First-principles data

r²SCAN predicts that LiBe2AlO4 (space group No. 166) has a G of 139 GPa and a Young's modulus E of 331 GPa. r²SCAN gives BaMoO3 (space group No. 194) a K0 of 137 GPa. HSE06 fit to orders, Monte Carlo predicts that double perovskite NiMnSc2O6 (couplings: orders-hse06, transition: Curie, tesla: 5) has a Curie temperature from HSE06 energy mapping of 13 K. r²SCAN gives CrHf3N3 (space group No. 123) a magnetization M of 0.00 μ_B/atom. r²SCAN predicts that InMo3F12 (space group No. 166) has a density ρ of 3.12 g/cc, a formation energy with respect to competing phases of 31 meV per atom and a cohesive energy Ec of 4.46 eV atom⁻¹. HSE gives Hf2ON2 (space group No. 12) a volume per atom of 13.8 Å^3/atom. r²SCAN predicts that BeCN2 (space group No. 122) has an electronic contribution to the dielectric constant from r2SCAN of 3.53. r²SCAN predicts that SrScRhS4 (space group No. 11) has a density ρ of 3.82 g/cc, a formation energy with respect to competing phases of 38 meV per atom and a cohesive energy Ec of 4.99 eV atom⁻¹.